DFT results

Crystal & Symmetry & System & Functional & Surface energy σ [J/m2] \\
\hline
ScNbO4 & P21/c & (21-1) surface & DFT-r2SCAN & 1.33 \\